First-principles data

When Cs2SnCl4Br2 (No. 139) is calculated with DFT-r2SCAN, the formation enthalpy is -1.72 eV/atom. When La8SbPTe6 (C2/m) is calculated with PET-MAD-S 1.6 (machine-learned potential), the incompressibility is 56 GPa. We ran DFT-PBEsol on Cu substituting for Fe in Heusler FeCo2Ge (Fm-3m) (1 in 8) and found that its substitution energy is -0.10 eV. When the Sn_Ge⁰ defect (site 2 of 4) in SnSi5C2Ge4 (No. 1) (24-atom cell) is calculated with DFT-PBEsol (remark: doubtful: the cells may differ in a second way, such as a distortion that only some of them made, so their differences needn't come from the stated change), the average nearest-neighbor outward relaxation at the defect site is 0.164 angstrom and the largest host-atom relaxation distance is 0.453 angstrom. When a (010)-oriented surface of InAl3P2As2 (No. 8) (4.0 Å film) is calculated with r2SCAN+D3(BJ), the calculated band gap is 2.32 eV. We ran r2SCAN+rVV10 on a (001)-oriented surface of ScBiO3 (No. 14) (3.8 Å film) and found that its surface energy σ is 0.66 J/m2. We ran MS-PBEl on a (010)-oriented surface of Fe5Zn (No. 65) (11.8 Å film) (remark: doubtful: it includes the strain energy of another functional's geometry) and found that its surface energy σ is 2.70 J/m2. We ran DFT-r2SCAN on a (11-20)-oriented surface of LaLuO3 (No. 156) (7.5 Å film) and found that its surface energy σ is 1.16 J/m2. When Hf5ZrC4N2 (C2/m) is calculated with DFT-r2SCAN, the formation enthalpy is -1.50 eV/atom. We ran DFT-PBEsol on the S_Te defect (site 2 of 4) in Pb5SnTe6 (No. 10) (1 in 12) and found that its substitution energy is -0.11 eV. When a (110)-oriented surface of Li4UO5 (No. 87) (4.7 Å film) is calculated with DFT-HSE06, the calculated band gap is 4.12 eV. When the (100) surface of SrMg2O3 (Immm) (5.0 Å film) is calculated with HISS+SOC, the calculated band gap is 3.37 eV. When a (010)-oriented surface of Cu5Sb (No. 12) (5.6 Å film) is calculated with DFT-r2SCAN, the surface energy σ is 1.13 J/m2. Experiment gives TiO2 (rutile, P42/mnm) a mean surface energy of 2.2 J/m² (surface enthalpy). When a (110)-oriented surface of rutile TiO2 (No. 136) (6.5 Å film) is calculated with DFT-r2SCAN, the surface energy σ is 0.55 J/m2. When a (11-20)-oriented surface of Hf2ZnC (No. 166) (9.7 Å film) is calculated with DFT-PBEsol, the surface energy σ is 2.48 J/m2. We ran DFT-PBEsol on IrRu3O8 (No. 71) and found that its formation enthalpy is -1.07 eV/atom.